How well do first-principles methods describe GdCo3 (R-3m)?

Density
- lab: 9.26 g/cm³
- calculated, r2SCAN: 9.33 g/cm³

Net moment
- lab: 0.55 μB (saturation moment per atom)
- calculated, r2SCAN: 0.792 μB/atom